compound & space group & case & theory & remark & result \\
\hline
GeNb2O5 & P21/c & - & r2SCAN & - & theoretical minimum direct energy gap 0.75 eV \\
Cu$_2$SiO$_3$ & C2, No. 5 & - & r2SCAN & - & magnetic moment 0.00 μ_B/atom \\
ScSb$_3$S$_6$ & Cmc2$_1$, No. 36 & - & r2SCAN+rVV10 & - & theoretical bandgap energy 1.52 eV \\
ordered Hg$_{0.5}$Zn$_{0.5}$S & Pna2$_1$, No. 33 & light: 638, lifetime: 1, gap: HSE06, bands: semilocal, shift: 0.08 & a photovoltaic cell's simulation (drift-diffusion from r2SCAN+rVV10 and HSE06, with an input set by hand) & with an input set by hand & monochromatic cell efficiency η at 638 nm 51.9 %; open-circuit voltage (V$_{OC}$) at a laser wavelength of 638 nm 1.38 V; short-circuit current density J$_{sc}$ normalized to laser irradiance at 638 nm 494 mA/W; J–V curve fill factor at a laser wavelength of 638 nm 76 % \\
Cr$_2$Mo$_2$Te$_5$ & C2/m, No. 12 & - & r2SCAN+rVV10 & - & mean atomic volume 23.5 Å3/atom \\
Na$_2$TeI$_6$ & P$\bar{3}$1m, No. 162 & - & r2SCAN+rVV10 & - & mean atomic volume 38.5 Å3/atom \\
Ni$_3$BeSi$_4$ & P$\bar{1}$, No. 2 & - & r2SCAN & - & formation enthalpy -0.37 eV per atom \\
BaMnFe$_4$O$_8$ & P$\bar{3}$1m, No. 162 & - & r2SCAN+U & - & bulk elastic modulus 115 GPa \\